DFT results

monoclinic KLaP₂S₆ in Pc by HSE => theoretical minimum direct band gap 3.71 eV
Ra2TiPoO6 in R3m by r²SCAN+rVV10 => ΔHf -2.68 eV per atom
tetragonal Ba₂LaReO₆ in I4/m by r²SCAN => D_calc 7.29 g/cm³, formation energy ΔEcp relative to the most competing phases 31 meV atom⁻¹, cohesive energy Ec 6.08 eV per atom, density of states at the Fermi level 0.27 per eV per atom
rhombohedral Ag₂BiNbO₆ in R3 by r²SCAN => ΔHf -1.33 eV per atom